DFT results

HSE run on HgCdSe2 in P4/mmm, 0.5 GPa finished: calculated band-gap energy = 0.00 eV
GGA-PBEsol run on ZnMn6Ge in P-6m2 finished: a-axis lattice constant = 5.045 Å, lattice parameter c = 4.073 Å, theoretical density = 8.651 g/cm³, mean NN distance = 2.454 Å
DFT-LDA run on U2OsC2 in I4/mmm, +3.6% biaxial strain in the (001) plane finished: wavenumber of the lowest-lying optical phonon at the Brillouin zone centre (negative if imaginary) = 81.90 cm^-1
GGA-PBEsol run on Ni2Zr3HfGe2Si2 in Cm finished: volume = 16.0 Å³ per atom
rev-vdW-DF2 run on LiRbSe in P4/nmm, uniaxially strained by +2.4% along [100], zero transverse strain finished: wavenumber of the lowest-lying optical phonon at the Brillouin zone centre (negative if imaginary) = 64.63 cm^-1
HISS+SOC run on Al3Au3Zr2Sc in Amm2 finished: calculated band-gap energy = 0.00 eV
PBEsol+SOC run on Pt2Ge3 in P-3m1 finished: density of states within about 0.2 eV of the Fermi energy = 0.469 states/eV per atom
GGA-PBEsol run on SnSr3S in Pm-3m finished: formation energy = -1.12 eV per atom